At the TASK level, an O vacancy near the interface of amorphous ZrO2 on amorphous Al2O3 (4.2 Å into the amorphous Al2O3 from interface 2, at a site bonded to 3 Al) (remark: one site in one model; a metastable level in HSE06; the same calculation in HSE06 missed its lab check) shows an E(+1/0) − EV, with EV of amorphous ZrO2 of 2.87 eV.